The (110) face of Ru2Co2CuAl5 (P4/mmm, No. 123) (8.4 Å slab) was studied in HISS (remark: doubtful: it includes the strain energy of another functional's geometry), where its surface formation energy equals 2.27 J m⁻².